At the rev-vdW-DF2 level, Cs2Se in P63/mmc shows a formation energy of -1.1 eV/atom.
At the r²SCAN+U level, CoIKO6 in C2/c shows a formation energy of -0.9 eV/atom.
According to r²SCAN+rVV10, Na4P2S7 in Fmm2 has a formation energy of -0.9 eV/atom.
At the PBE level, CoCr2P in I-42m shows a formation energy of -0.3 eV/atom.